{"compound": "polar orthorhombic (Pca21) ZrO2 with Y on 12.5% of the cation sites and Ta on 12.5% of the cation sites", "system": "stress-free, one quasi-random Zr24Y4Ta4O64 cell, lowest unconstrained path found for polarization reversal in 32 formula units", "method": "DFT (PBEsol)", "remark": "not checked against measurements", "ferroelectric switching barrier [meV per formula unit]": 20.2}
{"compound": "individual Ir adatom on the (100) face of iridium", "method": "RPBE", "remark": "the same calculation in r2SCAN+rVV10 missed its lab check on barriers", "activation energy for adatom hopping along the easiest direction [eV]": 1.069, "adatom–surface atom exchange barrier, E_ex [eV]": 0.530}
{"compound": "gas-phase dissociative ionization e⁻ + SiH2(SMe) → SiH(SMe)⁺ + H + 2 e⁻", "method": "ωB97M-V//ωB97X-D3(BJ)", "remark": "not checked against measurements", "thermochemical onset at 0 K [eV]": 10.64}
{"compound": "amorphous InGaZnO4 of low density (5.53 g/cm³)", "system": "H atom (neighbours Zn at 1.79 Å (which has 5 O), Zn at 1.82 Å (3 O); nearest O at 2.31 and 2.51 Å) at interstitial H (charge 0; as H on metal; nearest metals Zn at 1.8 Å, Zn at 1.8 Å, Zn at 2.8 Å, Ga at 3.1 Å and Ga at 3.1 Å)", "method": "HSE06 on r2SCAN geometries", "remark": "a learned potential made the glass; the structure isn't a minimum in HSE06; this form is never the stable one in HSE06", "atomic s spin population ρ_s in the PAW sphere [electrons]": 0.206}